DFT results

DFT (r2SCAN) gives monoclinic YMo2SbO9 [C2/c, #15] an electron effective mass of 2.70 m_e.